Task: estimate the r²SCAN result for In3Au4Sb [Pmm2].
Answer: real part of the relative permittivity at 633 nm -26 and imaginary permittivity ε″ at 633 nm 21

Q: What does r²SCAN give for Ir3NiY2P4 [P-4m2]?
A: The real part of the relative permittivity at 633 nm is 0.81 and the imaginary permittivity ε″ at 633 nm is 12.

Task: estimate the r²SCAN result for Ta2LiH6 [C2/m].
Answer: real part of the relative permittivity at 633 nm 8.2 and imaginary permittivity ε″ at 633 nm 13

Task: estimate the r²SCAN result for Pt3Si [P21/m].
Answer: real part of the relative permittivity at 633 nm -4.3 and imaginary permittivity ε″ at 633 nm 21